With SevenNet-0 (machine-learned potential), we obtain for a (11-20)-oriented surface of 3R-CaSi<sub>2</sub> (space group R-3m, #166) (3.8 Å slab) a surface energy σ of 0.8 J/m^2.
With r2SCAN meta-GGA, we obtain for a (010)-oriented surface of Hg<sub>2</sub>ZnTe<sub>3</sub> (space group Imm2, #44) (6.9 Å slab) a surface energy σ of 0.2 J/m^2.
Calculations on the (110) surface of RuPdZnPb (space group P4mm) (11.4 Å film) with GGA-PBEsol yield a surface energy σ of 1.0 J/m^2.
Calculations on a (110)-oriented surface of FeCo<sub>2</sub>NiB<sub>2</sub> (space group Fmm2, #42) (5.4 Å slab) with BLYP (remark: doubtful: it includes the strain energy of another functional's geometry) yield a surface energy σ of 1.7 J/m^2.
With GGA-PBEsol, we obtain for a (100)-oriented surface of Ni<sub>2</sub>GaSb (space group Pmn2<sub>1</sub>, #31) (7.3 Å slab) a surface energy σ of 1.4 J/m^2.
Measurements on the (111) surface of SrF2 (Fm-3m) find a surface energy of 0.43 J/m² (single crystal, (111) face, cleavage). Calculations on a (111)-oriented surface of cubic SrF<sub>2</sub> (space group Fm-3m, #225) (16.6 Å slab) with PW91 yield a surface energy σ of 0.5 J/m^2.
With PBE+D3(BJ), we obtain for a (11-20)-oriented surface of RbLuOS (space group R3m, #160) (3.7 Å slab) (remark: doubtful: it includes the strain energy of another functional's geometry) a surface energy σ of 0.5 J/m^2.
Calculations on the (110) surface of TiZrC2 (space group P4/mmm) (15.9 Å film) with GGA-PBE yield a surface energy σ of 1.4 J/m^2.
Calculations on the (001) surface of rutile VO2 (space group P42/mnm) (5.6 Å film) with vdW-DF yield a surface energy σ of 1.1 J/m^2.
Calculations on a (010)-oriented surface of FeCoB<sub>2</sub> (space group Pmc2<sub>1</sub>, #26) (3.9 Å slab) with PET-OMat-S (machine-learned potential) yield a surface energy σ of 2.8 J/m^2.
When ZnTe (F-43m) is measured, the surface energy is 0.56 J/m² ((110) face, fracture energy, fracture experiments). Calculations on a (11-20)-oriented surface of wurtzite ZnTe (8.7 Å slab) with GGA-PBE yield a surface energy σ of 0.2 J/m^2.
With GGA-PBEsol, we obtain for the (100) surface of NiSi (space group Pmmn) (7.4 Å film) a surface energy σ of 1.8 J/m^2.
With SevenNet-0 (machine-learned potential), we obtain for a (001)-oriented surface of WCoB (space group Pnma, #62) (13.1 Å slab) a surface energy σ of 3.7 J/m^2.
With GGA-PBEsol, we obtain for a (110)-oriented surface of rutile GeO<sub>2</sub> (15.7 Å slab) a surface energy σ of 1.1 J/m^2.
Calculations on a (010)-oriented surface of HfZrN<sub>2</sub> (space group C2/m, #12) (4.8 Å slab) with SevenNet-l3i5 (machine-learned potential) yield a surface energy σ of 2.2 J/m^2.
Calculations on a (001)-oriented surface of HfO<sub>2</sub> (space group Pbca, #61) (15.3 Å slab) with PET-OMAD-S (machine-learned potential) yield a surface energy σ of 1.7 J/m^2.
With GGA-PBEsol, we obtain for the (001) surface of Ru2Si (space group Pnma) (7.4 Å film) a surface energy σ of 2.7 J/m^2.
With r2SCAN meta-GGA, we obtain for the (11-20) surface of TiAl (space group P-6m2) (8.5 Å film) (remark: doubtful: it includes the strain energy of another functional's geometry) a surface energy σ of 1.6 J/m^2.
Calculations on the (010) surface of monoclinic KO3Cl (space group P21/m) (14.0 Å film) with PBE+D3 yield a surface energy σ of 0.3 J/m^2.
Calculations on a (11-20)-oriented surface of MgGeN<sub>2</sub> (space group P3m1, #156) (4.8 Å slab) with RPBE (remark: doubtful: it includes the strain energy of another functional's geometry) yield a surface energy σ of 1.1 J/m^2.
With MACE-MPA-0 (machine-learned potential), we obtain for a (110)-oriented surface of NbWCr<sub>2</sub>N<sub>2</sub> (space group P4mm, #99) (4.2 Å slab) a surface energy σ of 1.9 J/m^2.
As measured, Co (Fm-3m) has a mean surface energy of 2.282 J/m² (high temperature, near melting point). With RPBE, we obtain for a (001)-oriented surface of Co (space group Fm-3m, #225) (8.7 Å slab) (remark: doubtful: it includes the strain energy of another functional's geometry) a surface energy σ of 2.2 J/m^2.
With PBEsol+D3(BJ), we obtain for a (0001)-oriented surface of Ti<sub>2</sub>O<sub>3</sub> (space group R-3c, #167) (11.5 Å slab) a surface energy σ of 2.4 J/m^2.
Calculations on a (11-20)-oriented surface of Ga<sub>2</sub>PAs (space group P3m1, #156) (5.9 Å slab) with PBE+D3(BJ) yield a surface energy σ of 0.8 J/m^2.